DFT results

According to r²SCAN, orthorhombic VPt₂Si₃ (vanadium platinum silicide) (Pmc2₁) ((001) in-plane biaxial strain of -1.2%) has a volume of 14.1 Å³ per atom.
At the PET-OMat-S (machine-learned potential) level, In2AlSb3 (P3m1) shows a VRH shear modulus G of 19.06 GPa, a VRH Young's modulus of 49.16 GPa, an elastic tensor component C11 of 67.63 GPa, an elastic tensor component C12 of 26.53 GPa, an elastic tensor component C13 of 21.46 GPa and an elastic tensor component C33 of 76.87 GPa.
At the HSE06 level, monoclinic Sc₃InN₄ (scandium indium nitride) (C2/m) shows a calculated band gap Eg of 1.80 eV.
According to PBEsol, wurtzite magnesium oxide (P6₃mc) (pressure: 4.5 GPa) has a ΔV/V of -9.463 %.